First-principles data

Task: estimate the MACE-MPA-0+D3(BJ) (machine-learned potential) result for arsenic replacing nitrogen (next to 2 Al and 2 Ga) in monoclinic Al2Ga2NP3 (Pm) (1 in 4).
Answer: energy of substitution 0.35 eV

Task: estimate the PBEsol+DMFT result for a sheet of CrGe2F6 (P-1) (2 layers).
Answer: maximum long-time d-shell magnetic moment in the paramagnetic phase 3.934 μ_B and largest equal-time local magnetic moment of any d shell 3.958 μ_B

Task: estimate the DFT (LDA) result for gallium replacing silicon (next to 3 Ge and 1 Si) in monoclinic Ge3Si (C2) (1 in 6) (remark: doubtful: it includes the strain energy of another functional's geometry).
Answer: energy of substitution 0.37 eV

Task: estimate the DFT (PBEsol) result for cubic CrMoV2(110) (Fm-3m) (10.5 Å film).
Answer: mean density of states in a window of roughly ±0.2 eV centred on EF 1.003 states/eV per atom